Computed values

crystal; space group; method; average volume per atom [Å3/atom]
orthorhombic Ba3 Fe1 O7 Sb1; Cmcm, #63; r2SCAN+U; 14.8
Rb2K2OI2; I4/mmm; r2SCAN+rVV10; 35.9
orthorhombic H2 Na1 Pd3; Cmmm, #65; LDA; 10.8
Nb5S8; P312; r2SCAN+rVV10; 18.5